First-principles data

crystal, case, functional, isotropic part of the nitrogen-14 hyperfine tensor [MHz], dipolar hyperfine coupling T of ¹⁴N (A∥ = A_iso + 2T) [MHz], ¹⁴N nuclear quadrupole coupling constant [MHz], net unpaired spin inside the atomic Voronoi polyhedron [electrons]
β-trisilicon tetranitride, "Si vacancy, charge -3, spin 1/2, about Cs symmetry, nucleus: N with 2 Si at 1.66 Å, 2.64 Å from the atom with the most spin", PBEsol on HSE06 geometries, 39.1, 8.03, -1.82, 0.175